LaAu<sub>2</sub>F<sub>8</sub> in I422, no. 97 by DFT-r2SCAN → net magnetic moment μ 0.09 μB per atom
TiV<sub>2</sub>S<sub>6</sub> in C2/m, no. 12 by r2SCAN+rVV10 → net magnetic moment μ 0.23 μB per atom
Y2Co2Zn in C2/c by DFT-r2SCAN → net magnetic moment μ 0.00 μB per atom
Zr<sub>8</sub>CoNi<sub>2</sub> in I4/mmm, no. 139 by DFT-r2SCAN → net magnetic moment μ 0.00 μB per atom
CsRbEu<sub>2</sub>Sb<sub>2</sub> in P4mm, no. 99 by r2SCAN+rVV10 → net magnetic moment μ 2.33 μB per atom
Sb<sub>2</sub>(PO<sub>4</sub>)<sub>3</sub> in R-3, no. 148 by DFT-r2SCAN → net magnetic moment μ 0.06 μB per atom
MgCr<sub>2</sub>F<sub>12</sub> in P-1, no. 2 by r2SCAN+U+rVV10 → net magnetic moment μ 0.13 μB per atom
AcCd in Pm-3m, no. 221 by DFT-r2SCAN → net magnetic moment μ 0.12 μB per atom
TlNpGeSe3 in P21/m by r2SCAN+rVV10 → net magnetic moment μ 0.67 μB per atom
Sc<sub>2</sub>Te in Pnma, no. 62 by DFT-r2SCAN → net magnetic moment μ 0.00 μB per atom
FeAl<sub>2</sub>Cl<sub>8</sub> in C2/m, no. 12 by r2SCAN+U+rVV10 → net magnetic moment μ 0.00 μB per atom
Cs2SrNb6Cl18 in R-3 by r2SCAN+rVV10 → net magnetic moment μ 0.00 μB per atom
Cs<sub>6</sub>Au<sub>2</sub>I<sub>2</sub>Cl in C2/m, no. 12 by r2SCAN+rVV10 → net magnetic moment μ 0.09 μB per atom
Cs<sub>3</sub>GdP<sub>2</sub>S<sub>8</sub> in P2<sub>1</sub>, no. 4 by r2SCAN+rVV10 → net magnetic moment μ 0.50 μB per atom
LiSr<sub>2</sub>RuO<sub>6</sub> in P2<sub>1</sub>/c, no. 14 by DFT-r2SCAN → net magnetic moment μ 0.10 μB per atom
V6O13 in Fmmm by r2SCAN+U → net magnetic moment μ 0.00 μB per atom
Na<sub>2</sub>CuMgF<sub>6</sub> in P2<sub>1</sub>/c, no. 14 by DFT-r2SCAN → net magnetic moment μ 0.10 μB per atom
K<sub>2</sub>PuBr<sub>5</sub> in Pnma, no. 62 by r2SCAN+U → net magnetic moment μ 0.62 μB per atom
Ni4Pd15Au in P4/mmm by DFT-r2SCAN → net magnetic moment μ 0.45 μB per atom
RhKH₂Cl₈ in P1̄ by r2SCAN+rVV10 → net magnetic moment μ 0.00 μB per atom
ScTiGa<sub>2</sub> in P4/mmm, no. 123 by DFT-r2SCAN → net magnetic moment μ 0.00 μB per atom
AlCrSe<sub>3</sub> in Cmc2<sub>1</sub>, no. 36 by r2SCAN+rVV10 → net magnetic moment μ 0.60 μB per atom
Li<sub>2</sub>Mn<sub>3</sub>GaO<sub>8</sub> in C2/m, no. 12 by r2SCAN+U → net magnetic moment μ 0.00 μB per atom
K4InPu3O12 in P-1 by r2SCAN+U → net magnetic moment μ 0.00 μB per atom